DFT results

Q: What does r²SCAN give for an O atom (bonded to 1 In, 1 Ga and 1 Zn; 3.13 Å from the defect) at interstitial H (charge -1; as H on metal; nearest metals In at 1.9 Å, In at 2.0 Å, Zn at 3.3 Å, Zn at 3.3 Å and Ga at 3.3 Å) in InGaZnO4 with an amorphous structure (remark: not checked against measurements; a learned potential made the glass; usually not the lowest form at this charge; without the cell's charged background, about 0.2 eV higher per unit of positive charge; with the core hole its sign may differ)?
A: The initial-state oxygen 1s core-electron binding energy minus its mean value in the film without defects is -0.37 eV and the defect-induced initial-state shift in the O 1s binding energy of the same atom is -0.02 eV.